Computed values

* orthorhombic Ca₂YAu₂AgIn₃(010) slab (Amm2), thickness t = 20.3 Å: AM05 (remark: doubtful) density of states within about 0.2 eV of the Fermi level 0.565 states/eV per atom
* Fe2Al (I41/amd), (110) surface, 3.8 Å film: r2SCAN+rVV10 density of states within about 0.2 eV of the Fermi level 0.712 states/eV per atom, largest spin moment on one atom 2.987 μB